At the PBEsol+SOC level, Cr2FeIr9 in P-3m1 shows a magnetic moment of 0.41 μB per atom.
According to HSE06 hybrid DFT, Ca2MgCo2 in Immm (on the lattice of Ca2MgRh2) has a magnetic moment of 0.65 μB per atom.
According to HSEsol, FeRh4Ge3 in P4/mmm, #123 (with the lattice vectors of FeCo4Ge3) has a magnetic moment of 0.49 μB per atom.
According to DFT-LDA, TaVIr2O8 in Immm, #71 has a magnetic moment of 0.00 μB per atom.
According to PBEsol+SOC, ScMn2Si2 in I4/mmm (on the lattice of ErMn2Si2) has a magnetic moment of 0.70 μB per atom.
According to r²SCAN+SOC, Co3InN in Pm-3m has a magnetic moment of 0.65 μB per atom.
According to GGA-PBEsol, Fe2AlGa3 in C2, #5 has a magnetic moment of 0.00 μB per atom.
At the PBEsol+SOC level, RhNiCu in P3m1, #156 shows a magnetic moment of 0.37 μB per atom.
According to HSE06 hybrid DFT, InGeCrF6 in P3, #143 (with the lattice vectors of InSnCrF6) has a magnetic moment of 0.33 μB per atom.
According to vdW-DF2, Ba2SrRuO6 in I4/m (-0.5% biaxial strain in the (001) plane) (remark: not the ground state) has a magnetic moment of 0.20 μB per atom.
According to TPSS, Sc2MnFeAu8 in I4/mmm, #139 has a magnetic moment of 0.62 μB per atom.
According to r2SCAN meta-GGA, Ba2FeO2F2 in I4/mmm, #139 (with the lattice vectors of Sr2FeO2F2) has a magnetic moment of 0.53 μB per atom.
At the r²SCAN+SOC level, EuNiZnAl2 in Fmm2, #42 shows a magnetic moment of 1.38 μB per atom.
According to HSE06 hybrid DFT, Mn3PdAs in P-4m2, #115 has a magnetic moment of 0.00 μB per atom.
According to WC, Fe2Si in P-3m1 (+1% biaxial strain in the (0001) plane, other dimensions held) has a magnetic moment of 0.67 μB per atom.
At the WC level, Fe2C in I4/mcm, #140 (with the lattice vectors of Fe2B) shows a magnetic moment of 1.29 μB per atom. In experiments on unstrained Fe2C (ε), the saturation moment per atom is 1.15 μB.
According to MVS, TiFe2Co2Au in Imm2, #44 ((001) biaxial strain, ε = -1%) (remark: doubtful) has a magnetic moment of 1.21 μB per atom.
According to HSE06 hybrid DFT, MgMn2HgTe4 in Pm, #6 (remark: not the ground state) has a magnetic moment of 1.25 μB per atom.
At the r²SCAN+rVV10 level, CuFeSe2 in P-4m2 (remark: not the ground state) shows a magnetic moment of 1.06 μB per atom.
According to GGA-PBEsol, LiBa2TiO6 in Fm-3m, #225 (with the lattice vectors of LiBa2RuO6) (remark: doubtful: two programs disagree under PBEsol) has a magnetic moment of 0.30 μB per atom.
According to GGA-PBEsol, MnCoNi4 in Pmm2, #25 (remark: doubtful: two programs disagree under PBEsol) has a magnetic moment of 1.01 μB per atom.
According to r2SCAN meta-GGA, Ti3In2 in R-3m (remark: doubtful) has a magnetic moment of 0.35 μB per atom.
According to GGA-PBEsol, TiNb2Mn3 in P4/mmm (+0.5% uniaxial strain along [100]) has a magnetic moment of 0.05 μB per atom.
According to HSE12, Na2MnSnS4 in I-4, #82 (with the lattice vectors of Na2MnSnSe4) has a magnetic moment of 0.00 μB per atom.